First-principles data

compound; space group; system; method; γ_surf [J m⁻²]
Ta₄MoC₄ (1 0 1); I4/m; Ta termination above C and Ta; DFT-r2SCAN; 3.14
BaCuP2O7; P-1; (001) surface, ending in BaO over PO2; DFT-r2SCAN; 0.69
alpha-FeSO₄ (1 1 2); -; O termination above O; r²SCAN+U; 0.54
KMo₆S₈ (11-20); R-3; S termination above MoS; DFT-r2SCAN; 0.47